Calculated properties

The hydrogen–beryllium complex (H_{i}–Be_{Al}) in 2H-aluminium nitride (total spin moment of 1 μB in the -1 charge state and 0 μB in the -2 charge state) was studied in HISS (remark: one charge is never the lowest (negative U); the pair isn't bound at some charges; such values missed their lab check), where its FWHM at 0 K of the luminescence from electron capture by a centre of charge -1 equals 0.89 eV and its PL FWHM (0 K, hole capture, initial charge -2) equals 0.69 eV. Within r2SCAN meta-GGA, a cadmium substitutional on germanium (Cd_{Ge}) in rutile germanium oxide (space group P42/mnm) (total spin moment of 1 μB in the -1 charge state and 0 μB in the -2 charge state) (remark: such values missed their lab check) is found to have a FWHM at 0 K of the luminescence from electron capture by a centre of charge -1 of 0.55 eV.